{"formula": "Sc4BiSb2", "sg": "I-42d", "xc": "r2SCAN", "3d-projected electron count per Sc site in the occupied bands": 1.9, "occupied Sc 3d band centre relative to E_F [eV]": -2.05, "6s-projected electron count per Bi site in the occupied bands": 1.7, "occupied Bi 6s band centre relative to E_F [eV]": -11.66, "6p-projected electron count per Bi site in the occupied bands": 4.0, "occupied Bi 6p band centre relative to E_F [eV]": -3.13}
{"formula": "Zr3CrCo8", "sg": "R3m", "xc": "r2SCAN", "4d-projected electron count per Zr site in the occupied bands": 3.2, "occupied Zr 4d band centre relative to E_F [eV]": -2.59, "3d-projected electron count per Cr site in the occupied bands": 5.0, "occupied Cr 3d band centre relative to E_F [eV]": -1.55, "3d-projected electron count per Co site in the occupied bands": 7.8, "occupied Co 3d band centre relative to E_F [eV]": -2.50}
{"formula": "Ba3Sr2Ag2", "sg": "C2/m", "xc": "r2SCAN", "5p-projected electron count per Ba site in the occupied bands": 6.0, "occupied Ba 5p band centre relative to E_F [eV]": -14.57, "4d-projected electron count per Ag site in the occupied bands": 9.9, "occupied Ag 4d band centre relative to E_F [eV]": -4.96}
{"formula": "LaMnInSe3", "sg": "Pnma", "xc": "r²SCAN+rVV10", "5d-projected electron count per La site in the occupied bands": 1.8, "4f-projected electron count per La site in the occupied bands": 0.2, "VBM-referenced center of mass of the occupied La 4f partial DOS [eV]": -1.68, "3d-projected electron count per Mn site in the occupied bands": 5.3, "VBM-referenced center of mass of the occupied Mn 3d partial DOS [eV]": -3.03, "5s-projected electron count per In site in the occupied bands": 1.9}
{"formula": "Mg8RuSn2", "sg": "Immm", "xc": "r2SCAN", "4d-projected electron count per Ru site in the occupied bands": 8.3, "occupied Ru 4d band centre relative to E_F [eV]": -1.44, "5s-projected electron count per Sn site in the occupied bands": 1.8, "occupied Sn 5s band centre relative to E_F [eV]": -7.60, "5p-projected electron count per Sn site in the occupied bands": 4.4, "occupied Sn 5p band centre relative to E_F [eV]": -2.65}
{"formula": "Ba2MoO5", "sg": "P1", "xc": "r2SCAN", "5p-projected electron count per Ba site in the occupied bands": 5.9, "VBM-referenced center of mass of the occupied Ba 5p partial DOS [eV]": -10.83, "4d-projected electron count per Mo site in the occupied bands": 3.5, "VBM-referenced center of mass of the occupied Mo 4d partial DOS [eV]": -5.22, "2p-projected electron count per O site in the occupied bands": 5.0, "VBM-referenced center of mass of the occupied O 2p partial DOS [eV]": -2.93}
{"formula": "Mo2CoPt", "sg": "Pmmm", "xc": "r2SCAN", "4d-projected electron count per Mo site in the occupied bands": 5.3, "occupied Mo 4d band centre relative to E_F [eV]": -2.89, "3d-projected electron count per Co site in the occupied bands": 7.7, "occupied Co 3d band centre relative to E_F [eV]": -2.48, "5d-projected electron count per Pt site in the occupied bands": 8.8, "occupied Pt 5d band centre relative to E_F [eV]": -4.38}
{"formula": "YCo2GeB", "sg": "I4mm", "xc": "r2SCAN", "4d-projected electron count per Y site in the occupied bands": 2.1, "occupied Y 4d band centre relative to E_F [eV]": -3.09, "3d-projected electron count per Co site in the occupied bands": 7.9, "occupied Co 3d band centre relative to E_F [eV]": -2.01, "4s-projected electron count per Ge site in the occupied bands": 1.3, "occupied Ge 4s band centre relative to E_F [eV]": -9.42}
{"formula": "La4Pd12Ag", "sg": "Im-3m", "xc": "r2SCAN", "5d-projected electron count per La site in the occupied bands": 2.0, "occupied La 5d band centre relative to E_F [eV]": -2.99, "4f-projected electron count per La site in the occupied bands": 0.2, "occupied La 4f band centre relative to E_F [eV]": -2.51, "4d-projected electron count per Pd site in the occupied bands": 9.3, "occupied Pd 4d band centre relative to E_F [eV]": -2.88}
{"formula": "YPd2Ga5", "sg": "Immm", "xc": "r2SCAN", "4p-projected electron count per Ga site in the occupied bands": 2.1, "occupied Ga 4p band centre relative to E_F [eV]": -3.99}
{"formula": "CePaTe4", "sg": "Imm2", "xc": "r²SCAN+rVV10", "5d-projected electron count per Ce site in the occupied bands": 2.0, "4f-projected electron count per Ce site in the occupied bands": 1.2, "occupied Ce 4f band centre relative to E_F [eV]": -0.61, "6d-projected electron count per Pa site in the occupied bands": 2.8, "5f-projected electron count per Pa site in the occupied bands": 1.8, "occupied Pa 5f band centre relative to E_F [eV]": -1.32}
{"formula": "Ca8RhPt2", "sg": "Cm", "xc": "r2SCAN", "4d-projected electron count per Rh site in the occupied bands": 9.1, "occupied Rh 4d band centre relative to E_F [eV]": -1.74, "5d-projected electron count per Pt site in the occupied bands": 9.5, "occupied Pt 5d band centre relative to E_F [eV]": -3.02}